Calculated properties

## rhombohedral CdNi2TeO6 (space group R3, No. 146)
r2SCAN+U, with HSE06's ε∞ results
highest phonon frequency at Γ with the non-analytical term correction: 699 cm⁻¹

## orthorhombic CdGaON (space group Pmc21, No. 26)
HSE results
computed minimum direct band gap: 0.33 eV